Simulation summary

According to r2SCAN+rVV10, Cr on Mo's site in 2H-MoSe2 in P63/mmc has a distance from the Cr atom to its nearest neighbour, Se (charge -1) of 2.45 Å and a displacement of the Cr atom from the lattice site (charge -1) of 0.02 Å.
At the HSE level, free-standing 2H-WSe2 ML with Cr at one W site and an H atom adsorbed beside it (remark: the same atoms are lower as another defect; such sites, shapes and spins missed their lab check) shows a distance from the Cr atom to its nearest neighbour, Se (charge +1) of 2.44 Å, a Bader charge of the Cr atom (charge +1) of 1.07 e, a distance from the H atom to its nearest neighbour, Se (charge +1) of 1.48 Å, a height of the H atom above the sheet's outer atomic plane (charge +1) of 1.27 Å, a Bader charge of the H atom (charge +1) of -0.01 e and a distance from the Cr atom to its nearest neighbour, Se (charge 0) of 2.42 Å.
At the DD-RSH-CAM level, chromium replacing cadmium (Cr_{Cd}) in hexagonal cadmium(II) selenide shows a distance from the Cr atom to its nearest neighbour, Se (charge +1) of 2.46 Å, a displacement of the Cr atom from the lattice site (charge +1) of 0.10 Å, a distance from the Cr atom to its nearest neighbour, Se (charge 0) of 2.57 Å and a displacement of the Cr atom from the lattice site (charge 0) of 0.01 Å.
According to HSE, chromium replacing arsenic (Cr_{As}) in monoclinic arsenic(III) selenide in C2/m (on the 4i site with 6 Se neighbours at a mean 2.68 Å) has a distance from the Cr atom to its nearest neighbour, Se (charge 0) of 2.52 Å and a displacement of the Cr atom from the lattice site (charge 0) of 0.16 Å.